GGA-PBEsol run on Ni2InSn [Fm-3m] finished: crystallographic density D_x = 9.653 g cm⁻³, average nearest-neighbor distance ⟨d_NN⟩ = 2.696 Å, lattice parameter a = 6.227 Å, mean In-site bond distance (CN = 8) = 2.696 Å
GGA-PBE run on PbSnO3 [R3c] finished: crystallographic density D_x = 8.740 g cm⁻³, lattice parameter a = 5.860 Å, unit-cell edge length c = 14.33 Å, mean Sn-site bond distance (CN = 6) = 2.105 Å [observed: PbSnO3 (phase not stated): density = 8.1 g/cm³]
GGA-PBEsol run on Ta3VS10 [Pm] finished: crystallographic density D_x = 4.107 g cm⁻³, average nearest-neighbor distance ⟨d_NN⟩ = 2.216 Å, lattice parameter a = 5.755 Å, b lattice parameter = 4.486 Å, unit-cell edge length c = 14.32 Å, interaxial angle β in the conventional cell = 90.15 degrees
GGA-PBE run on WMoNi3Al7 [P312] finished: crystallographic density D_x = 6.325 g cm⁻³, average nearest-neighbor distance ⟨d_NN⟩ = 2.640 Å, lattice parameter a = 4.789 Å, unit-cell edge length c = 8.524 Å, mean Ni-site bond distance (CN = 12) = 2.708 Å
r²SCAN run on YSc2In2N5 [Amm2] finished: crystallographic density D_x = 6.273 g cm⁻³, average nearest-neighbor distance ⟨d_NN⟩ = 2.283 Å, lattice parameter a = 4.659 Å, b lattice parameter = 4.661 Å, unit-cell edge length c = 23.33 Å
GGA-PBE run on ScAlN2 [P3m1] finished: crystallographic density D_x = 3.309 g cm⁻³, average nearest-neighbor distance ⟨d_NN⟩ = 1.965 Å, lattice parameter a = 3.322 Å, unit-cell edge length c = 10.49 Å, mean Sc-site bond distance (CN = 4) = 2.066 Å
GGA-PBEsol run on Al3AgSn [Cm] finished: crystallographic density D_x = 5.498 g cm⁻³, average nearest-neighbor distance ⟨d_NN⟩ = 2.808 Å, lattice parameter a = 5.244 Å, b lattice parameter = 3.046 Å, unit-cell edge length c = 11.68 Å, interaxial angle β in the conventional cell = 95.33 degrees
GGA-PBEsol run on VO2 [I41/amd] finished: crystallographic density D_x = 4.324 g cm⁻³, average nearest-neighbor distance ⟨d_NN⟩ = 1.903 Å, lattice parameter a = 3.736 Å, unit-cell edge length c = 9.130 Å, mean V-site bond distance (CN = 6) = 1.908 Å [observed: VO2 (P21/c): density = 4.65 g/cm³ (specific gravity)]